Computed values

Q: What does r2SCAN-D4/SMD//B3LYP-D4 give for OH⁻-mediated Si–O bond scission in [Si(OH)<sub>3</sub>–OB(OH)<sub>3</sub>]⁻ (borosilicate glass cluster model) in water (3 extra explicit H2O, [etchant] = 1 M, associative pathway) (remark: this method missed its lab check; continuum solvation is poor at so high a charge)?
A: The largest free energy barrier at 25 °C measured from the reactants or any preceding minimum is 63.9 kJ mol⁻¹ and the log10 k (Eyring, per bond, k in s⁻¹, 25 °C, 1 M etchant) is 1.6.

Task: estimate the r2SCAN + transition-state theory with a kT/h prefactor result for a Si dangling bond (backed by three Si, a centre of the Pb family) near the interface of Si<sub>2</sub>N<sub>2</sub>O/Si(001) (0.8 Å into the Si from interface 1, total charge 0, reaction: Si-H + H′2 → Si-H′ + HH′) (remark: one path at one site in one model; the same calculation in HSE06 missed its lab check).
Answer: decadic logarithm of the forward rate constant in 1/s, corrected for zero-point energy, at 125 °C -16.5, decadic logarithm of the forward rate constant in 1/s, corrected for zero-point energy, at 400 °C -4.2, log10(k<sub>reverse</sub> [s⁻¹]) at 125 °C, incl. ZPE -17.8 and log10(k<sub>reverse</sub> [s⁻¹]) at 400 °C, incl. ZPE -5.0

Q: What does r²SCAN give for the antiphase boundary on (110) in CdTe [F-43m] (with a lateral rigid-body shift off the ideal structure, periodically repeated every 30 Å) (remark: not checked against measurements)?
A: The calculated narrowing of the energy gap E<sub>g</sub> is 0.652 eV, the valence band edge shift with respect to the perfect crystal is 0.479 eV and the conduction band offset relative to the perfect crystal (positive upward) is -0.173 eV.

Task: estimate the HSE result for S-site Zr in free-standing 1T-ZrS<sub>2</sub> single layer (remark: such values missed their lab check).
Answer: trap level E<sub>t</sub> − E<sub>v</sub> (+2/+1) 1.09 eV, trap depth E<sub>c</sub> − E<sub>t</sub> (+2/+1) 0.96 eV and (+2/+1) charge transition level relative to the vacuum level -6.02 eV

Task: estimate the TASK result for hydrogen interstitial near the heterointerface of an amorphous HfO<sub>2</sub> film on amorphous Al<sub>2</sub>O<sub>3</sub> (depth of 0.3 Å in amorphous Al<sub>2</sub>O<sub>3</sub> from interface 2, 1 O neighbor(s) in charge state +1, 2 Hf neighbor(s) in charge state -1) (remark: one site in one model; a metastable level in HSE06; its depth differs with its charge; the same calculation in HSE06 missed its lab check).
Answer: +1/0 trap level above the valence band edge of amorphous HfO<sub>2</sub> 4.77 eV

Task: estimate the rev-vdW-DF2 result for the reaction IrF6* + AlH2* → IrF5* + AlH2F* on Ir(111) (remark: this method missed its lab check; a bond is so stretched that an adsorbate may be little more than its pieces; a lower path, on which other bonds change too, may exist).
Answer: E<sub>act</sub> vs. separately adsorbed reactants 0.16 eV

Task: estimate the transition-state theory on optB88-vdW//r2SCAN+rVV10 result for the reaction O-H* + HfI4 → O-HfI3* + HI at a full inhibitor layer of trimethoxy(propyl)silane (bound by Si(nPr)(OMe)3 + H* → SiC5H13O2* + CH4O; 2.8 per nm²) on amorphous SiO2 with 4.1 OH per nm² (1.45 nm² cell, gas at 10 Pa) (remark: not checked against measurements; one patch of a glass that a learned potential made; the slab has a lower form; with estimated vibrations).
Answer: log10(net TOF / s⁻¹) at 150 °C, without competing reactions -15.8, log10(net TOF / s⁻¹) at 250 °C, without competing reactions -13.0 and log10(net TOF / s⁻¹) at 350 °C, without competing reactions -11.1

Task: estimate the optB88-vdW//rev-vdW-DF2 result for CHCCHCC on the Sc/Si-terminated ScSi(010) surface (c < a < b setting) (remark: the same calculation in rev-vdW-DF2 missed its lab check).
Answer: formation energy w.r.t. CH<sub>4</sub>(g) + H<sub>2</sub>(g) 6.95 eV

Q: What does PBE0-D3(BJ)/SMD//B3LYP-D4 give for the aqueous cleavage of the Si-Si bond of Si(SiH3)(PH2)(OH)-SiH3 (a cluster model of silicon with phosphorus) by F⁻ (3 extra explicit H2O, [etchant] = 1 M, associative pathway) (remark: this method missed its lab check)?
A: The G(product complex) − G(separated reactants) at 25 °C is -42.3 kJ mol⁻¹.

Q: What does RPBE ΔSCF on r2SCAN+rVV10 geometries give for an O atom (in C6H15O3Si; bonded to C and Si; one of 2 alike) of reacted Si(OEt)4 (split into C6H15O3Si (on Mo and O) and C2H5O (on Mo)) on Mo(110)-(2×1) with 0.5 ML of O in threefold hollow sites (coverage 0.89 × 10¹⁴ cm⁻²) (remark: not checked against measurements; other products may be lower; the hole is probably overscreened in this small cell)?
A: The core-level O 1s binding-energy shift (relative to O bonded to C and Si in gaseous Si(OEt)4, after adding the adsorbate-free surface's work function) is 0.03 eV.

Task: estimate the PBE0-D3(BJ)//ωB97X-D3(BJ) result for the gas-phase protolysis AlF3 + HCOOH → Al(HCOO)F2 + HF (remark: the same calculation in ωB97M-V missed its lab check on activation energies; the saddle lies below the separated products).
Answer: 298 K activation enthalpy for the singlet channel measured from the separated-reactant asymptote -47.6 kJ mol⁻¹

Task: estimate the a collision-limit estimate on ωB97M-V//PBE0-D3(BJ) result for the gas-phase reaction IrCl(cod) → IrCl + cod (cod: 1,5-cyclooctadiene) (remark: not checked against measurements; unsure, as CCSD(T) disagrees; spin-orbit coupling is treated only roughly).
Answer: log10 of the upper-bound first-order rate constant (s⁻¹) in the high-pressure limit at 200 °C -24.1, log10 of the upper-bound first-order rate constant (s⁻¹) in the high-pressure limit at 300 °C -16.5 and log10 of the upper-bound first-order rate constant (s⁻¹) in the high-pressure limit at 400 °C -11.1